DFT results

an m-HfO2 (-111) slab in vacuum (P21/c, 6 cation layers) (with 2 H2O taken up on each face, doped with 2 N for O and 1 O vacancy per 44 Å² cell, dopants in the middle layers) was studied in r²SCAN on r²SCAN+rVV10 geometries (remark: not checked against measurements; sensitive to the arrangement of H), where its magnitude of the change on doping in the vacuum-level step equals 0.31 eV.